DFT results

Compound & Space group & System & Functional & Remark & Result \\
\hline
freestanding ZrO2 membrane with (001) faces and 4 cation layers, derived from the tetragonal P42/nmc polymorph & - & indices in the a, b, c = 3.6, 3.6, 5.2 Å setting, adsorbate-free & LDA on r2SCAN+rVV10 geometries & not checked against measurements & E_surf (mean of both faces) 1.65 J/m²; energy measured from that of the bulk P21/c monoclinic structure 718.0 meV per cation; bulk energy difference ΔE, parent phase minus monoclinic (P21/c) phase 54.7 meV per cation; unsigned vacuum potential jump ΔV_vac between opposite faces 0.00 eV \\
Hdmap adsorbed on Ni(111) & - & Hdmap: 1-dimethylamino-2-propanol & detailed balance with unit sticking on rev-vdW-DF2 & this method missed its lab check on binding energies & log10 k_des(200 °C) in s⁻¹ 6.7; log10 k_des(300 °C) in s⁻¹ 8.6; log10 k_des(400 °C) in s⁻¹ 9.9 \\
an O vacancy with added NH near the interface of amorphous Al2O3 on amorphous InGaZnO4 & - & 5.1 Å into the amorphous Al2O3 from interface 1 & hybrid DFT (HSE06) & one site in one model; not checked against measurements & NH-radical binding energy (bound if >0), q = 0 before and after binding 6.82 eV \\
gas-phase reaction LiCl → Li + Cl & - & - & a collision-limit estimate on ωB97M-V//PBE0-D3(BJ) & not checked against measurements & log10(k∞,max/s⁻¹) at 200 °C -37.0; log10(k∞,max/s⁻¹) at 300 °C -27.9; log10(k∞,max/s⁻¹) at 400 °C -21.6 \\
surface reaction cyclo[CH(O)CH2CH2CHCHCH2CH2CH](ads) → cod(ads) + O(ads) on Rh(211) & - & cod: 1,5-cyclooctadiene & RPBE//rev-vdW-DF2 & - & activation energy from the adsorbed reactant 0.77 eV \\
Ga-Zn-O in the amorphous phase (Ga:Zn at. ratio 5:1) & - & O atom (bonded to 3 Ga at 1.80 to 1.97 Å), defect-free quenched configuration #1 & LAK on r2SCAN geometries & such values missed their lab check; a learned potential made the glass & ¹⁷O quadrupolar coupling constant C_Q 3.08 MHz \\
ZnInGaO4 & R3m & Mn on Zn's site & hybrid DFT (HSE06) & less sure for a partly filled d or f shell; a charge may not be stable; the host's gap may be too narrow; this method missed its lab check & (+3/+2) defect level above the top of the valence band 0.49 eV; (+3/+2) defect level below the bottom of the conduction band 2.55 eV; (+2/+1) defect level above the top of the valence band 0.72 eV; (+2/+1) defect level below the bottom of the conduction band 2.32 eV \\
gas-phase dissociation InMe(NH2)2 → InMe(NH2) + NH2 & - & - & ωB97M-V//ωB97X-D3(BJ) & not checked against measurements & bond strength (BDE, 0 K) 3.18 eV \\
O_i point defect near the interface of a-Al2O3 on a-InGa3Zn2O8 & - & 0.9 Å into the amorphous InGa3Zn2O8 from interface 2, bonded to 1 Al + 1 Ga + 1 O at charge +2, bonded to 1 Ga + 1 In + 1 Zn at charge -2 & hybrid DFT (HSE06) & one site in one model; this method missed its lab check & A_iso(17O) of the atom with the highest spin population, q = +1 -37.8 MHz \\
the aqueous cleavage of the B-N bond of B(OH)2-NHB(NH2)2 (a cluster model of boron nitride) by OH⁻ & - & 3 further explicit waters, etchant at 1 mol/L, associative path & DLPNO-CCSD(T)/CBS//B3LYP-D4 plus ωB97M-V/SMD solvation & this method missed its lab check; the change with temperature is unreliable & per-bond log10 TST rate (rate in s⁻¹) for 1 M etchant at T = 80 °C 1.0 \\
dissociation of gaseous GeH2Br2⁺ into GeHBr2 and H⁺ & - & - & ωB97M-V//ωB97X-D3(BJ) & not checked against measurements & reaction energy for dissociation at 0 K 6.68 eV \\
gas-phase reaction AgCl(PH3) → AgCl + PH3 & - & - & a collision-limit estimate on CCSD(T)//PBE0-D3(BJ) & not checked against measurements & log10(k∞,max/s⁻¹) at 200 °C 2.6; log10(k∞,max/s⁻¹) at 300 °C 5.1; log10(k∞,max/s⁻¹) at 400 °C 6.9 \\
o-hafnium(IV) oxide & Pca21 & vacancy–vacancy defect pair (VO–VO), charge -1, spin 1/2, on the O site with 4 Hf at a mean 2.18 Å and the O site with 4 Hf at a mean 2.18 Å, about C1 symmetry, nucleus: Hf with 5 O at 2.04 to 2.26 Å, 3.26 Å from the atom with the most spin & r2SCAN on HSE06 geometries & this charge is never the stable one; the electron may be partly the host's own & integrated spin magnetization in the atom's Voronoi volume 0.099 electrons \\
[Mg(NH2OH)(H2O)5]²⁺(aq) ⇌ [Mg(NH2OH)(OH)(H2O)4]⁺(aq) + H⁺(aq) & - & ligand, in any protonation state: hydroxylamine & r2SCAN-D4/SMD//B3LYP-D4 with no outer waters and a literature proton hydration energy & the same calculation in ωB97M-V/SMD missed its lab check; the method's mean absolute error on like measurements is 4.0 log units & negative base-10 logarithm of the acid dissociation constant at 25 °C 7.9 \\
amorphous InGaZnO_x (In/Ga/Zn molar ratio 2/2/1) & - & In atom (bonded to 5 O; 3.78 Å from the defect) at interstitial H (charge -1; as a hydroxyl; nearest metals Zn at 2.5 Å, In at 2.7 Å, Zn at 2.7 Å, In at 3.0 Å and Ga at 3.1 Å) & DFT (r2SCAN) & such values missed their lab check, which had only other elements; a learned potential made the glass; metals trap two of the electrons, and in HSE06 such forms are almost never as stable as charge +1 & ¹¹⁵In quadrupolar coupling constant C_Q 97 MHz; asymmetry parameter η of the electric field gradient tensor 0.80 \\
the aqueous cleavage of the Ge-Ge bond of GeH2(GeH3)-GeH3 (a cluster model of germanium) by F⁻ & - & 3 further explicit waters, etchant at 1 mol/L, direct path with no adduct & ωB97M-V/C-PCM//B3LYP-D4 & this method missed its lab check; ωB97M-V's barriers for Ge and SiGe are far above those from measured etch rates & ΔG‡ at 25 °C (maximum rise in G from the reactants or any prior minimum) 148.0 kJ/mol; per-bond log10 TST rate (rate in s⁻¹) for 1 M etchant at T = 25 °C -13.1 \\
Hf3Ge2 & P4/mbm & r2SCAN structure & DFT (PBEsol) & - & ⟨v_F⟩ 3.54 ×10⁵ m/s \\
bare Cu(111) slab & - & reaction Hf(NMe2)4 → C8H23HfN4* + H* (by C-H scission; Hf(NMe2)4 = tetrakis(dimethylamido)hafnium) at a full inhibitor layer of acetic acid (bound by AcOH → C2H3O2* + ½ H2; 6.7 per nm²), less one molecule per cell,, 1.48 nm² periodic slab model & r2SCAN+rVV10 & - & Bader charge of the reacting Cu atom at the transition state 0.11 e; Bader charge of the reacting C atom at the transition state 0.52 e; Bader charge of the reacting H atom at the transition state -0.24 e \\
In-Ga-O in the amorphous phase (In:Ga at. ratio 1:2) & - & In atom (bonded to 6 O; 2.69 Å from the defect) at interstitial H (charge -1; as H on metal; nearest metals Ga at 1.8 Å, In at 1.9 Å, In at 2.7 Å, Ga at 2.9 Å and Ga at 3.4 Å) & HSE06 on r2SCAN geometries & such values missed their lab check, which had only other elements; a learned potential made the glass; usually not the lowest form at this charge & ¹¹⁵In quadrupolar coupling constant C_Q 196 MHz \\
amorphous In-Ga-Zn oxide (In:Ga:Zn = 1:1:2) & - & O atom (neighbours Ga at 1.85 Å (which has 4 O), In at 2.08 Å (5 O), In at 2.19 Å (4 O); 3.57 Å from the defect) at an O vacancy (charge 0; the missing O was bonded to 1 In, 1 Ga and 2 Zn; nearest metals Zn at 1.6 Å, In at 1.9 Å, Zn at 2.3 Å, Ga at 2.5 Å and Zn at 3.2 Å) & DFT (r2SCAN) & not checked against measurements; a learned potential made the glass; it may ionize in a larger cell; includes a lasting rearrangement of the glass; with the core hole its sign may differ & initial-state contribution to the O 1s binding energy shift from the average over O atoms in the defect-free film -0.04 eV; initial-state ΔBE(O 1s) vs. the same atom without the defect -0.58 eV \\
gas-phase reaction SnH3(OMe) → SnH4 + HCHO & - & - & transition-state theory on PBE0-D3(BJ) & not checked against measurements & log10 of the first-order rate coefficient at the high-pressure limit, in s⁻¹, at 200 °C -11.5; log10 of the first-order rate coefficient at the high-pressure limit, in s⁻¹, at 300 °C -7.2; log10 of the first-order rate coefficient at the high-pressure limit, in s⁻¹, at 400 °C -4.2 \\
Ge (Fd-3m) with Sb on 1.85% of the Ge sites (8.1×10²⁰ cm⁻³) & - & periodic array of neutral dopants, at the undoped r2SCAN lattice, no spin-orbit coupling, conduction band edge taken at L & TASK on r2SCAN geometries & not checked against measurements & cell volume times rms matrix element of the dopant potential between conduction states separated by 0.64 Å⁻¹ and lying 0.25 eV from the band edge 18 eV Å³ \\
methylated amorphous SiO2 (a model of SiOCH), with 2.8 Si-CH3 and 1.4 OH per nm² & - & benzotriazole adsorbed, 1.45 nm² cell & transition-state theory on rev-vdW-DF2//r2SCAN+rVV10 & not checked against measurements; one patch of a glass that a learned potential made; the slab may have a lower form & activation energy for molecular desorption from the Arrhenius equation at 250 °C 0.80 eV; log10 of the molecular desorption rate constant in s⁻¹ at 150 °C 8.1; log10 of the molecular desorption rate constant in s⁻¹ at 250 °C 9.9; log10 of the molecular desorption rate constant in s⁻¹ at 350 °C 11.2; log10 of the molecular desorption rate constant in s⁻¹ at 450 °C 12.0 \\
bare W(110) slab & - & reaction Hf(OiPr)4 → C12H27HfO4* + H* (by C-H scission; Hf(OiPr)4 = tetraisopropoxohafnium) at a full inhibitor layer of aniline (bound by aniline → C6H6N* + ½ H2; 2.0 per nm²), 1.48 nm² periodic slab, gas held at 10 Pa & transition-state theory on rev-vdW-DF2//r2SCAN+rVV10 & not checked against measurements; with estimated vibrations & log10(k/s⁻¹) from the adsorbed state at 250 °C -0.4 \\